ZnSnO3 (Pnc2), (010) surface, 7.8 Å film / HISS / ionization potential: 7.24 eV
cubic NbMnRuIr (F-43m) / TM (remark: doubtful: it includes the strain energy of another functional's geometry) / energy of formation: -0.29 eV per atom
Al5Ga3Sb4As4 (Cm) / DFT (r2SCAN) / volume: 26.6 Å³ per atom
orthorhombic AgAlO2, (100)-oriented surface, 10.7-Å-thick slab / hybrid DFT (HSE06) / surface energy: 1.13 J/m²